DFT results

## amorphous In-Ga-Zn oxide (In:Ga:Zn = 3:1:2), O atom (bonded to 1 In and 3 Zn; 3.51 Å from the defect) at interstitial H (charge +1; as a hydroxyl; nearest metals Zn at 2.4 Å, In at 2.5 Å, Zn at 2.7 Å, In at 2.8 Å and Ga at 2.8 Å)
HSE06 on r2SCAN geometries results
remark: such values missed their lab check; a learned potential made the glass
¹⁷O quadrupole coupling constant (C_Q): 2.61 MHz

## non-crystalline Ga-Zn oxide of metal composition Ga:Zn = 1:2, Zn atom (bonded to 4 O; 2.95 Å from the defect) at an O vacancy (charge +2; the missing O was bonded to 1 Ga and 2 Zn; nearest metals Zn at 2.1 Å, Zn at 2.1 Å, Ga at 2.5 Å, Zn at 2.9 Å and Zn at 3.3 Å)
LAK on r2SCAN geometries results
remark: such values missed their lab check; a learned potential made the glass; includes a lasting rearrangement of the glass
⁶⁷Zn C_Q: 21.0 MHz

## amorphous HfO2/amorphous InGaZn4O7 heterostructure, O atom (bonded to 1 O at 1.44 Å and 2 Hf at 2.23 to 2.25 Å; 2.8 Å from the defect's centre; 1.2 Å into the amorphous HfO2 from the interface) at In on Hf's site (charge +1; 0.6 Å into the amorphous HfO2 from the interface) in a stack
hybrid DFT (HSE06) results
remark: one small model of the interface; includes a wider rearrangement of the stack
q_O (IAO, ground state): -0.44 e

## initially bare Rh(100), after adsorbing 7.0 Cl per nm², 1.15 nm² cell
r2SCAN+rVV10 results
remark: its electronic state is in doubt; r2SCAN+rVV10's magnetism here may be an artefact
⟨q_Bader⟩, added Cl, CN_Rh = 4: -0.43 e
mean length of the Cl-Rh bonds formed by added Cl with Rh coordination number 4: 2.510 Å